DFT results

| Compound | Space group | Case | Theory | Remark | Result |
|---|---|---|---|---|---|
| GaTi<sub>2</sub>C | #166 | neutral carbon interstitial, 64-atom supercell, elemental reference states | HSE06 hybrid DFT | doubtful: it includes the strain energy of another functional's geometry | formation enthalpy 1.59 eV |
| Cr<sub>3</sub>V | #63 | neutral carbon interstitial, V-rich limit, 32-atom supercell | MS-B86bl | doubtful: it includes the strain energy of another functional's geometry | formation enthalpy 0.99 eV |
| ordered KLiSe<sub>0.5</sub>Te<sub>0.5</sub> | #99 | neutral selenium on the tellurium site, 48-atom supercell, elemental reference states | DFT (PBEsol) | - | formation enthalpy -0.47 eV |
| TaNb4CN4 | I4mm | - | SevenNet-l3i5 (machine-learned potential) | - | lowest zone-centre optic mode frequency (negative when imaginary) 64.21 cm⁻¹ |